monoclinic C₁₄H₁₂N₄O₃S (space group P2₁) was studied in r²SCAN + SOC, where its valence spin splitting equals 0.00 meV and its conduction spin splitting equals 0.00 meV.

monoclinic Cs₂O₅Rb₂Sb₂ (space group Cm) was studied in r²SCAN+rVV10, where its electrons per atom (filled shells, Sb 5p) equals 1.8, its band centre from the valence band top (filled shells, Sb 5p) equals -2.83 eV, its electrons per atom (filled shells, O 2p) equals 5.1 and its band centre from the valence band top (filled shells, O 2p) equals -1.83 eV.

Within r2SCAN, orthorhombic Ag₉Al₂Ca₃ (space group Immm) is found to have a width of hyperbolic range of 0.00 eV and a mean interband ε2 from 800 to 2500 nm of 52.

monoclinic Al₃N₃V₄Y₂ (space group C2/c) was studied in r2SCAN, where its mean Bader charge (Y) equals 1.65 e, its mean Bader charge (V) equals 1.03 e, its mean Bader charge (Al) equals -0.69 e and its mean Bader charge (N) equals -1.79 e.